La6RhIr2N [R3] by r²SCAN => imaginary dielectric function ε_2 (interband only) at 3 eV 14, imaginary dielectric function ε_2 (interband only) at 5 eV 7.9
La2Rh3ZnSi4 [#115] by r²SCAN => imaginary dielectric function ε_2 (interband only) at 3 eV 9.7, imaginary dielectric function ε_2 (interband only) at 5 eV 8.5
Ba2AuAl4Ge3 [P-4m2] by r²SCAN => imaginary dielectric function ε_2 (interband only) at 0.5 eV 67, imaginary dielectric function ε_2 (interband only) at 0.75 eV 31, imaginary dielectric function ε_2 (interband only) at 1 eV 28, imaginary dielectric function ε_2 (interband only) at 1.25 eV 29, imaginary dielectric function ε_2 (interband only) at 1.5 eV 29, imaginary dielectric function ε_2 (interband only) at 2 eV 19
CaLaY2 [R3m] by r²SCAN => imaginary dielectric function ε_2 (interband only) at 0.5 eV 67, imaginary dielectric function ε_2 (interband only) at 0.75 eV 42, imaginary dielectric function ε_2 (interband only) at 1 eV 32, imaginary dielectric function ε_2 (interband only) at 1.25 eV 33, imaginary dielectric function ε_2 (interband only) at 1.5 eV 25, imaginary dielectric function ε_2 (interband only) at 2 eV 17
Ca2PdPtGe4 [#38] by r²SCAN => imaginary dielectric function ε_2 (interband only) at 3 eV 14, imaginary dielectric function ε_2 (interband only) at 5 eV 9.4
Ga4Al5 [Cmmm] by r²SCAN => imaginary dielectric function ε_2 (interband only) at 0.5 eV 167, imaginary dielectric function ε_2 (interband only) at 0.75 eV 102, imaginary dielectric function ε_2 (interband only) at 1 eV 59, imaginary dielectric function ε_2 (interband only) at 1.25 eV 60, imaginary dielectric function ε_2 (interband only) at 1.5 eV 53, imaginary dielectric function ε_2 (interband only) at 2 eV 26
Mn2VGa [#225] by r²SCAN => imaginary dielectric function ε_2 (interband only) at 3 eV 20, imaginary dielectric function ε_2 (interband only) at 5 eV 8.4
LiSmSn2 [#63] by r²SCAN => imaginary dielectric function ε_2 (interband only) at 3 eV 17, imaginary dielectric function ε_2 (interband only) at 5 eV 8.1
Sr2AgAuBi2 [#187] by r²SCAN+rVV10 => imaginary dielectric function ε_2 (interband only) at 3 eV 12, imaginary dielectric function ε_2 (interband only) at 5 eV 6.3
ZrNb3Ga2C2 [#156] by r²SCAN => imaginary dielectric function ε_2 (interband only) at 3 eV 17, imaginary dielectric function ε_2 (interband only) at 5 eV 11
MnNiPdAl [#216] by r²SCAN => imaginary dielectric function ε_2 (interband only) at 3 eV 8.1, imaginary dielectric function ε_2 (interband only) at 5 eV 6.3
Ti2CrCoIr2Ga2 [#115] by r²SCAN => imaginary dielectric function ε_2 (interband only) at 0.5 eV 18, imaginary dielectric function ε_2 (interband only) at 0.75 eV 19, imaginary dielectric function ε_2 (interband only) at 1 eV 21, imaginary dielectric function ε_2 (interband only) at 1.25 eV 18, imaginary dielectric function ε_2 (interband only) at 1.5 eV 18, imaginary dielectric function ε_2 (interband only) at 2 eV 19